First-principles data

1. AlCl3 adsorbed on the hydroxylated (-111) surface of monoclinic HfO2 carrying 2.3 terminal OH, 2.3 bridging OH and 2.3 H2O per nm², molecularly adsorbed at 0.76 per nm²: r2SCAN+rVV10 (remark: a bond of the surface opens) shortest bond from adsorbate Cl to surface Hf 2.68 Å, shortest bond from adsorbate Al to surface O 1.79 Å, shortest hydrogen bond (O-H···Cl, from the surface's H to the acceptor) 2.05 Å, largest change in Al-Cl bond length on adsorption 0.243 Å